Relaxed structures from a DFT study of these cases:
- Ga in place of one Ni atom in the top plane of the ferromagnetic Ni(100) surface
- Ga in place of one Ni atom 1.7 Å below the ferromagnetic Ni(100) surface
- Ga in place of one Ni atom 3.4 Å below the ferromagnetic Ni(100) surface
- Ga in place of one Ni atom 5.2 Å below the ferromagnetic Ni(100) surface

They can include metastable forms, forms that only their symmetry keeps from distorting, and reference structures, such as a clean host or a free molecule. Many lattices were held, and may come from another functional. Learned potentials proposed many of the starting structures, and made any amorphous part.

A slab (1 Ga and 62 Ni atoms, net moment 36.6 μB), relaxed in rev-vdW-DF2 with the first 18 atoms held:
63
Lattice="7.4071 0 0 0 7.4071 0 0 0 24" pbc="T T F"
Ni 0 0 5.5
Ni 2.469 0 5.5
Ni 4.938 0 5.5
Ni 0 2.469 5.5
Ni 2.469 2.469 5.5
Ni 4.938 2.469 5.5
Ni 0 4.938 5.5
Ni 2.469 4.938 5.5
Ni 4.938 4.938 5.5
Ni 1.234 1.234 7.246
Ni 3.704 1.234 7.246
Ni 6.173 1.234 7.246
Ni 1.234 3.704 7.246
Ni 3.704 3.704 7.246
Ni 6.173 3.704 7.246
Ni 1.234 6.173 7.246
Ni 3.704 6.173 7.246
Ni 6.173 6.173 7.246
Ni 0 0 8.999
Ni 2.469 0 8.999
Ni 4.938 0 8.999
Ni 0.001 2.469 8.999
Ni 2.468 2.47 8.999
Ni 4.938 2.469 8.999
Ni 0.001 4.938 8.999
Ni 2.468 4.937 8.999
Ni 4.938 4.938 8.999
Ni 1.235 1.232 10.747
Ni 3.704 1.234 10.749
Ni 6.172 1.234 10.749
Ni 3.706 3.704 10.747
Ni 6.17 3.703 10.747
Ni 1.235 6.175 10.747
Ni 3.704 6.173 10.749
Ni 6.172 6.173 10.749
Ni 1.234 3.704 10.751
Ni 0 0 12.499
Ni 2.469 0 12.499
Ni 4.938 0 12.501
Ni 0.001 2.47 12.492
Ni 2.468 2.47 12.491
Ni 4.938 2.469 12.499
Ni 0.001 4.937 12.492
Ni 2.468 4.937 12.491
Ni 4.938 4.938 12.498
Ni 1.235 3.704 14.248
Ni 3.706 3.704 14.25
Ni 6.17 3.703 14.25
Ni 1.235 1.233 14.25
Ni 3.704 1.234 14.253
Ni 6.172 1.234 14.254
Ni 1.235 6.174 14.25
Ni 3.704 6.173 14.253
Ni 6.172 6.173 14.254
Ni 0.004 2.473 15.94
Ni 2.465 2.474 15.94
Ni 0.004 4.934 15.94
Ni 2.465 4.934 15.941
Ni 0.005 0 15.953
Ni 2.464 0 15.953
Ni 4.938 2.474 15.953
Ni 4.938 4.933 15.953
Ga 4.938 0 16.148

A slab (1 Ga and 62 Ni atoms, net moment 36.3 μB), relaxed in rev-vdW-DF2 with the first 18 atoms held:
63
Lattice="7.4071 0 0 0 7.4071 0 0 0 24" pbc="T T F"
Ni 0 0 5.5
Ni 2.469 0 5.5
Ni 4.938 0 5.5
Ni 0 2.469 5.5
Ni 2.469 2.469 5.5
Ni 4.938 2.469 5.5
Ni 0 4.938 5.5
Ni 2.469 4.938 5.5
Ni 4.938 4.938 5.5
Ni 1.234 1.234 7.246
Ni 3.704 1.234 7.246
Ni 6.173 1.234 7.246
Ni 1.234 3.704 7.246
Ni 3.704 3.704 7.246
Ni 6.173 3.704 7.246
Ni 1.234 6.173 7.246
Ni 3.704 6.173 7.246
Ni 6.173 6.173 7.246
Ni 0 0 9.001
Ni 2.469 -0.001 8.997
Ni 4.938 0 9.001
Ni -0.001 2.469 8.997
Ni 2.469 2.469 8.996
Ni 4.939 2.469 8.997
Ni 0 4.938 9.001
Ni 2.469 4.939 8.997
Ni 4.938 4.938 9.001
Ni 1.239 1.239 10.745
Ni 3.7 1.238 10.744
Ni 6.173 1.238 10.749
Ni 1.238 3.7 10.744
Ni 3.7 3.7 10.744
Ni 6.173 3.701 10.748
Ni 1.238 6.173 10.749
Ni 3.701 6.173 10.748
Ni 6.173 6.173 10.749
Ni 0.011 0.011 12.488
Ni 2.47 0 12.5
Ni 4.929 0.01 12.488
Ni 0 2.469 12.5
Ni 2.469 2.469 12.505
Ni 4.939 2.47 12.5
Ni 0.01 4.928 12.488
Ni 2.47 4.939 12.5
Ni 4.929 4.929 12.488
Ni 1.233 1.233 14.266
Ni 3.706 1.233 14.266
Ni 6.173 1.245 14.27
Ni 1.233 3.706 14.266
Ni 3.706 3.706 14.267
Ni 6.173 3.695 14.27
Ni 1.245 6.173 14.27
Ni 3.695 6.173 14.27
Ga 6.174 6.174 14.259
Ni 0.012 0.012 15.991
Ni 2.47 0.001 15.962
Ni 4.928 0.011 15.991
Ni 0.001 2.47 15.962
Ni 2.47 2.47 15.951
Ni 4.938 2.47 15.962
Ni 0.012 4.928 15.991
Ni 2.47 4.938 15.962
Ni 4.929 4.929 15.991

A slab (1 Ga and 62 Ni atoms, net moment 36.2 μB), relaxed in rev-vdW-DF2 with the first 18 atoms held:
63
Lattice="7.4071 0 0 0 7.4071 0 0 0 24" pbc="T T F"
Ni 0 0 5.5
Ni 2.469 0 5.5
Ni 4.938 0 5.5
Ni 0 2.469 5.5
Ni 2.469 2.469 5.5
Ni 4.938 2.469 5.5
Ni 0 4.938 5.5
Ni 2.469 4.938 5.5
Ni 4.938 4.938 5.5
Ni 1.234 1.234 7.246
Ni 3.704 1.234 7.246
Ni 6.173 1.234 7.246
Ni 1.234 3.704 7.246
Ni 3.704 3.704 7.246
Ni 6.173 3.704 7.246
Ni 1.234 6.173 7.246
Ni 3.704 6.173 7.246
Ni 6.173 6.173 7.246
Ni 0 0 9.001
Ni 2.469 -0.001 8.997
Ni 4.938 0 9.001
Ni -0.001 2.469 8.997
Ni 2.469 2.469 8.996
Ni 4.939 2.469 8.997
Ni 0 4.938 9.001
Ni 2.469 4.939 8.997
Ni 4.938 4.938 9.001
Ni 1.239 1.239 10.745
Ni 3.7 1.238 10.744
Ni 6.173 1.237 10.749
Ni 1.238 3.7 10.744
Ni 3.7 3.7 10.744
Ni 6.173 3.701 10.748
Ni 1.238 6.173 10.749
Ni 3.701 6.173 10.748
Ni 6.173 6.173 10.749
Ni 0.011 0.011 12.488
Ni 2.469 0 12.5
Ni 4.929 0.01 12.488
Ni 0 2.469 12.5
Ni 2.469 2.469 12.505
Ni 4.939 2.469 12.5
Ni 0.01 4.928 12.488
Ni 2.47 4.939 12.5
Ni 4.929 4.928 12.488
Ni 1.233 1.233 14.266
Ni 3.706 1.233 14.266
Ni 6.173 1.245 14.27
Ni 1.233 3.706 14.266
Ni 3.706 3.706 14.266
Ni 6.173 3.695 14.27
Ni 1.245 6.173 14.27
Ni 3.695 6.173 14.27
Ga 6.174 6.174 14.26
Ni 0.012 0.012 15.991
Ni 2.47 0.001 15.962
Ni 4.928 0.011 15.991
Ni 0.001 2.47 15.962
Ni 2.47 2.47 15.951
Ni 4.938 2.47 15.962
Ni 0.011 4.928 15.991
Ni 2.47 4.938 15.962
Ni 4.928 4.928 15.991

A slab (1 Ga and 62 Ni atoms, net moment 36.4 μB), relaxed in rev-vdW-DF2 with the first 18 atoms held:
63
Lattice="7.4071 0 0 0 7.4071 0 0 0 24" pbc="T T F"
Ni 0 0 5.5
Ni 2.469 0 5.5
Ni 4.938 0 5.5
Ni 0 2.469 5.5
Ni 2.469 2.469 5.5
Ni 4.938 2.469 5.5
Ni 0 4.938 5.5
Ni 2.469 4.938 5.5
Ni 4.938 4.938 5.5
Ni 1.234 1.234 7.246
Ni 3.704 1.234 7.246
Ni 6.173 1.234 7.246
Ni 1.234 3.704 7.246
Ni 3.704 3.704 7.246
Ni 6.173 3.704 7.246
Ni 1.234 6.173 7.246
Ni 3.704 6.173 7.246
Ni 6.173 6.173 7.246
Ni 0 0 9.003
Ni 2.471 0 9.002
Ni 4.936 0 9.002
Ni 0 2.471 9.002
Ni 2.472 2.472 8.998
Ni 4.935 2.472 8.998
Ni 0 4.936 9.002
Ni 2.472 4.935 8.998
Ni 4.935 4.935 8.998
Ni 1.244 1.244 10.747
Ni 6.163 1.244 10.746
Ni 1.244 6.163 10.747
Ni 6.163 6.163 10.747
Ni 3.704 1.235 10.759
Ni 1.235 3.704 10.759
Ni 3.704 3.704 10.76
Ni 6.172 3.704 10.759
Ni 3.704 6.172 10.759
Ga 0 0 12.518
Ni 2.481 0 12.52
Ni 4.926 0 12.52
Ni 0 2.481 12.52
Ni 2.469 2.469 12.52
Ni 4.938 2.469 12.52
Ni 0 4.927 12.52
Ni 2.469 4.938 12.52
Ni 4.938 4.938 12.52
Ni 1.243 1.243 14.306
Ni 3.704 1.235 14.291
Ni 6.164 1.243 14.306
Ni 1.235 3.704 14.291
Ni 3.703 3.704 14.287
Ni 6.172 3.704 14.291
Ni 1.243 6.164 14.306
Ni 3.704 6.172 14.291
Ni 6.164 6.164 14.306
Ni 0 0 15.985
Ni 2.475 0 15.989
Ni 4.932 0 15.989
Ni 0 2.475 15.989
Ni 2.476 2.476 15.995
Ni 4.931 2.476 15.995
Ni 0 4.932 15.989
Ni 2.476 4.932 15.995
Ni 4.931 4.931 15.995

A slab (1 Ga and 62 Ni atoms, net moment 36.3 μB), relaxed in rev-vdW-DF2 with the first 18 atoms held:
63
Lattice="7.4071 0 0 0 7.4071 0 0 0 24" pbc="T T F"
Ni 0 0 5.5
Ni 2.469 0 5.5
Ni 4.938 0 5.5
Ni 0 2.469 5.5
Ni 2.469 2.469 5.5
Ni 4.938 2.469 5.5
Ni 0 4.938 5.5
Ni 2.469 4.938 5.5
Ni 4.938 4.938 5.5
Ni 1.234 1.234 7.246
Ni 3.704 1.234 7.246
Ni 6.173 1.234 7.246
Ni 1.234 3.704 7.246
Ni 3.704 3.704 7.246
Ni 6.173 3.704 7.246
Ni 1.234 6.173 7.246
Ni 3.704 6.173 7.246
Ni 6.173 6.173 7.246
Ni 2.477 0.009 8.995
Ni 4.938 0 9.005
Ni 7.398 0.009 8.995
Ni 0 2.469 9.005
Ni 2.469 2.469 9.005
Ni 4.938 2.469 9.005
Ni 2.477 4.93 8.995
Ni 4.938 4.939 9.005
Ni 7.398 4.93 8.995
Ni 1.235 1.246 10.767
Ni 3.704 1.235 10.766
Ni 6.172 1.235 10.766
Ni 1.235 3.693 10.767
Ni 3.704 3.703 10.766
Ni 6.172 3.703 10.766
Ga 1.234 6.173 10.772
Ni 3.714 6.172 10.768
Ni 6.162 6.172 10.767
Ni 2.48 0.011 12.541
Ni 4.938 0.002 12.528
Ni 7.396 0.011 12.541
Ni 2.471 2.469 12.528
Ni 4.938 2.469 12.526
Ni 7.406 2.469 12.528
Ni 2.48 4.927 12.541
Ni 4.938 4.936 12.528
Ni 7.396 4.927 12.541
Ni 1.235 1.239 14.294
Ni 3.707 1.238 14.302
Ni 6.169 1.238 14.302
Ni 1.235 3.7 14.295
Ni 3.707 3.7 14.302
Ni 6.169 3.7 14.302
Ni 1.235 6.172 14.291
Ni 3.707 6.172 14.294
Ni 6.169 6.172 14.294
Ni 0 0 15.984
Ni 2.468 0 15.985
Ni 0.002 2.469 15.994
Ni 2.467 2.469 15.995
Ni 4.938 2.469 15.995
Ni 0 4.939 15.985
Ni 2.469 4.939 15.985
Ni 4.938 4.94 15.994
Ni 4.938 7.405 15.994
